Computed values

formula & symmetry & method & remark & E_f [eV per atom] \\
\hline
cubic CuRh & Pm-3m & revTPSS & doubtful: it includes the strain energy of another functional's geometry & 0.17 \\
tetragonal In5P2AsSb2 & I-4m2 & r2SCAN meta-GGA & - & -0.28 \\
SrCaCo4N4 & I422 & HSE06 hybrid DFT & doubtful: it includes the strain energy of another functional's geometry & 0.03 \\
tetragonal InZn2MnN & P4/mmm & r2SCAN meta-GGA & - & 0.10 \\
rhombohedral SnCd4S2Se3 & R-3m & LAK & doubtful: it includes the strain energy of another functional's geometry & -0.62 \\
LiBa2RuO6 & Fm-3m & DFT-LDA & - & -2.34 \\
cubic Zn2CuRu & Fm-3m & r2SCAN meta-GGA & - & -0.04 \\
rhombohedral NbSi4C5 & R3m & GGA-PBEsol & - & -0.09 \\
tetragonal Al5IrFe4 & P4/mmm & r2SCAN meta-GGA & doubtful: it includes the strain energy of another functional's geometry & -0.30 \\
tetragonal MnHfSb & P4/nmm & N12 & - & -0.45 \\
tetragonal CoMn4Hf5 & P4/mmm & GGA-PBEsol & - & -0.21 \\
Ni3CuSn3 & Cm & TM & doubtful: it includes the strain energy of another functional's geometry & -0.18 \\
Ni3Pt4Cu & P4/mmm & GGA-PBEsol & - & -0.09 \\
PdAuAgIn & F-43m & BLYP & - & -0.17 \\
rhombohedral Ga6YAs7 & R3m & PET-OMat-S+D3(BJ) (machine-learned potential) & - & -0.34 \\
trigonal Al2AuPd & P-3m1 & GGA-PBEsol & - & -0.51 \\
tetragonal AgPdSr2 & P4/mmm & r2SCAN meta-GGA & - & -0.40 \\
cubic HgBaKSb & P-43m & PET-OMat-S+D3(BJ) (machine-learned potential) & - & -0.67 \\
tetragonal PbCuOS & P4/nmm & rev-vdW-DF2 & - & -0.49 \\
PbTi2SnO6 & Fm-3m & r2SCAN meta-GGA & - & -2.48 \\
SnCdZn2O4 & P3m1 & DFT-LDA & - & -1.26 \\
monoclinic Pt2HfSe5Te & Cm & PET-MAD-S 1.6 (machine-learned potential) & doubtful: it includes the strain energy of another functional's geometry & -0.71 \\
orthorhombic CuLiS & Cmcm & r²SCAN+D4 & doubtful: it includes the strain energy of another functional's geometry & -0.84 \\
orthorhombic PtCa2O4 & Cmmm & MACE-MPA-0 (machine-learned potential) & - & -2.19 \\
monoclinic GaIn6AsP2Sb4 & Cm & r2SCAN meta-GGA & - & -0.26 \\
hexagonal Ti2TeSe & P-6m2 & RPA@r²SCAN & - & -0.96 \\
tetragonal AlBa4 & I4/m & GGA-PBEsol & - & -0.07 \\
In2B6N5P3 & P3m1 & GGA-PBEsol & - & -0.09 \\
monoclinic Mo3HfC2N2 & C2/m & PET-OMat-S (machine-learned potential) & - & -0.45 \\
hexagonal Al3ReZr3Si2 & P-62m & HSE06 hybrid DFT & - & -0.67 \\
tetragonal CuNi2Mo & I4/mmm & RPA@r²SCAN & - & 0.10 \\
orthorhombic AlCu3Nb & Cmcm & GGA-PBEsol & - & -0.08 \\